{"formula": "La₆Mg₂₃C", "sg": "Fm3̄m", "xc": "r2SCAN", "elastic constant (C11) [GPa]": 61.4, "elastic constant (C12) [GPa]": 30.2, "elastic constant (C44) [GPa]": 31.9}
{"formula": "ScRh₂Sb", "sg": "I4/mmm", "xc": "r2SCAN", "interband ε2 (0.5 eV)": 31, "interband ε2 (0.75 eV)": 14, "interband ε2 (1 eV)": 13, "interband ε2 (1.25 eV)": 18, "interband ε2 (1.5 eV)": 42, "interband ε2 (2 eV)": 20}
{"formula": "CuOsBr₆", "sg": "C2/m", "xc": "r2SCAN+U+rVV10", "energy of formation [eV/atom]": -0.29}
{"formula": "CrRuAs₂", "sg": "Pmn2₁", "xc": "r2SCAN", "field gradient Vzz (Cr) [×10²¹ V/m²]": 2.61, "field gradient's asymmetry (Cr)": 0.82, "quadrupole coupling size (Cr) [MHz]": 9.45, "highest NQR line (Cr) [MHz]": 5.23, "field gradient Vzz (Ru) [×10²¹ V/m²]": -1.97, "field gradient's asymmetry (Ru)": 0.99}
{"formula": "VRhGa₂", "sg": "P4/mmm", "xc": "r2SCAN", "absorption of a small sphere in water (400 to 700 nm) [μm²/μm³]": 14, "absorption of a small sphere in water (700 to 1350 nm) [μm²/μm³]": 3.8}
{"formula": "Na₃CrO₄", "sg": "P2₁", "xc": "r2SCAN+U", "energy above hull [meV/atom]": 0.0, "density [g/cm³]": 2.63}
{"formula": "Ba₂GeTe₅", "sg": "Pnma", "xc": "r2SCAN+rVV10", "states at the Fermi level [per eV per atom]": 0.13}
{"formula": "Mo₁₀Si₅P", "sg": "I422", "xc": "r2SCAN", "electrons per atom (filled shells, Mo 4d)": 5.4, "band centre from the Fermi level (filled shells, Mo 4d) [eV]": -3.15, "electrons per atom (filled shells, Si 3p)": 2.7, "band centre from the Fermi level (filled shells, Si 3p) [eV]": -4.51, "electrons per atom (filled shells, P 3p)": 3.4, "band centre from the Fermi level (filled shells, P 3p) [eV]": -6.12}
{"formula": "BaPtAg₂In₄", "sg": "R3̄m", "xc": "r2SCAN", "electrons per atom (filled shells, Ba 5p)": 5.9, "band centre from the Fermi level (filled shells, Ba 5p) [eV]": -14.07, "electrons per atom (filled shells, Pt 5d)": 9.1, "band centre from the Fermi level (filled shells, Pt 5d) [eV]": -3.34, "electrons per atom (filled shells, Ag 4d)": 9.8, "band centre from the Fermi level (filled shells, Ag 4d) [eV]": -5.26}
{"formula": "Sn₆SiO₈", "sg": "F4̄3m", "xc": "r2SCAN shifted to the HSE06 gap", "refractive index at long wavelengths": 2.23, "electronic permittivity": 4.96, "refractive index at 589 nm": 2.38, "onset of direct absorption at 1 per μm [eV]": 2.76, "calculated onset above band gap [eV]": 0.56, "onset of direct absorption at 10 per μm [eV]": 3.66}
{"formula": "CaIrPtGa2", "sg": "P4/nmm", "xc": "r2SCAN", "interband ε2 (3 eV)": 8.3, "interband ε2 (5 eV)": 5.7}
{"formula": "C₁₂H₁₆ClN₃O₂S", "sg": "P1̄", "xc": "r2SCAN+rVV10", "energy of formation [eV/atom]": -0.25}
{"formula": "Mg₂Ir₂B", "sg": "Immm", "xc": "r2SCAN", "quadrupole coupling size (B) [MHz]": 2.44, "highest NQR line (B) [MHz]": 1.23}
{"formula": "Ti₅Pt₄Zn", "sg": "P4/mmm", "xc": "r2SCAN", "states at Fermi level with spin-orbit coupling [per eV per atom]": 0.56, "cohesive energy with spin-orbit coupling [eV/atom]": 5.36}
{"formula": "NiMnSnSe₃", "sg": "P2₁/m", "xc": "r2SCAN+rVV10", "states at the Fermi level per eV per atom of its element (Ni 3d)": 0.89, "states at the Fermi level per eV per atom of its element (Mn 3d)": 0.11, "states at the Fermi level per eV per atom of its element (Sn 5s)": 0.11, "states at the Fermi level per eV per atom of its element (Sn 5p)": 0.061, "states at the Fermi level per eV per atom of its element (Se 4p)": 0.28}
{"formula": "Ti₂Nb₃Mo₂", "sg": "C2/m", "xc": "r2SCAN", "shear modulus [GPa]": 38.6, "Young's modulus [GPa]": 108, "Poisson ratio": 0.40, "density [g/cm³]": 7.97, "hydrostatic bulk modulus [GPa]": 172, "universal anisotropy index": 0.82}